Simulation summary

trisilylamine adsorbed on bare NiSi(010), in the setting Pnma, whose b is the shortest axis, coverage 0.89 per nm², intact | rev-vdW-DF2 (remark: may include a relaxation of the slab itself; partly dissociated, with a bond stretched by over 18%; the thin slab distorts; the surface is metastable, as it has a lower form; at best metastable, as a reacted form is lower in r2SCAN+rVV10) | shortest bond from adsorbate Si to surface Ni 2.23 Å
cyclo[CH(Si)CHCHCHCH] on Ni-terminated δ-Ni<sub>2</sub>Si(100) (axes b < a < c) | rev-vdW-DF2 | shortest bond from adsorbate Si to surface Ni 2.30 Å | shortest bond from adsorbate Si to surface Si 2.59 Å | shortest bond from adsorbate C to surface Ni 2.10 Å | Si-C bond length within the adsorbate 1.97 Å | longest C-C bond length within the adsorbate 1.52 Å
Si(OEt)4 adsorbed on bare NiAl(110), coverage 1.08 per nm², intact | rev-vdW-DF2 (remark: partly dissociated, with a bond stretched by over 18%) | shortest bond from adsorbate Si to surface Ni 2.23 Å
SiH<sub>4</sub> on clean NiO(100), coverage 0.73 per nm², intact | r2SCAN+rVV10 (remark: no Hubbard U) | shortest bond from adsorbate Si to surface Ni 2.68 Å | shortest bond from adsorbate H to surface Ni 1.72 Å | shortest bond from adsorbate Si to surface O 1.70 Å | largest change in Si-H bond length on adsorption 0.180 Å
SiCH3 adsorbed on Ni(111) | rev-vdW-DF2 | shortest bond from adsorbate Si to surface Ni 2.19 Å | C-H bond length within the adsorbate 1.10 Å | C-Si bond length within the adsorbate 1.87 Å
SiHCH3 adsorbed on Si-terminated NiSi2(111) | rev-vdW-DF2 | shortest bond from adsorbate Si to surface Ni 2.37 Å | shortest bond from adsorbate Si to surface Si 2.46 Å | C-H bond length within the adsorbate 1.10 Å | C-Si bond length within the adsorbate 1.88 Å | Si-H bond length within the adsorbate 1.50 Å